Within DFT (PBEsol), AgAuBi₂K₄ (C2/m) ((100) plane strained biaxially by -1%) is found to have an average electron effective mass of 0.39 m₀.
Experiment gives unstrained BaTiO3 (phase not stated) an electron mass of 10 m_e (smallest effective mass, slightly oxygen-deficient). Within DFT (PBEsol), cubic BaTiO3 (Pm-3m) (+1% uniaxial strain along [110]) is found to have an average electron effective mass of 0.57 m₀.
Within TPSS, MgN₄Si₂Zn (Pc) (+2.4% uniaxial deformation along [010]) is found to have an average electron effective mass of 0.32 m₀.
Within DFT (PBEsol), pyrochlore bismuth stannate (Fd3̄m) ((001) plane strained biaxially by +4.5%) is found to have an average electron effective mass of 0.39 m₀.
BaS₂Sn (P2₁/c) (under uniaxial strain of +2% in the [010] direction, other dimensions fixed) was studied in DFT (PBEsol), where its average electron effective mass equals 0.62 m₀.
Within DFT (PBEsol), GeO₈Si₂Zr (I4̄) (ε_biax = +1.5% in the (001) plane, all other strains zero) is found to have an average electron effective mass of 0.40 m₀.
ZrHfO4 (Pnc2) was studied in DFT (LDA), where its average electron effective mass equals 1.22 m₀.
Within DFT (LDA), BaCaOSe (P4/mmm) (at 1.5 GPa) is found to have an average electron effective mass of 0.38 m₀.
Within optB88-vdW, corundum-type lutetium sulfide is found to have an average electron effective mass of 0.87 m₀.
BiSc2AlO6 (R3) was studied in revTPSS, where its average electron effective mass equals 0.86 m₀.
Within rev-vdW-DF2, MoS₃SeW (P3m1) (ε_biax = +2% in the (0001) plane, all other strains zero) is found to have an average electron effective mass of 0.61 m₀.
ordered WS₁.₂₅Se₀.₇₅ (P3m1) ((0001) plane strained biaxially by -2%) was studied in PBE+D3(BJ), where its average electron effective mass equals 0.47 m₀.
Within SCAN, Li₄O₈SeTe (Amm2) (ε_biax = +3% in the (001) plane, all other strains zero) is found to have an average electron effective mass of 0.73 m₀.
Ba₄O₁₂SnZr₃ (P4/mmm) was studied in DFT (PBEsol), where its average electron effective mass equals 0.59 m₀.
Within DFT (PBE), ordered Sn₀.₂₅Si₀.₇₅O₂ (C2/m) ([100], [010] shear strain component = +3%) is found to have an average electron effective mass of 0.35 m₀.
Ga₂Mg₂O₅ (P2₁/m) was studied in DFT (PBE), where its average electron effective mass equals 0.33 m₀.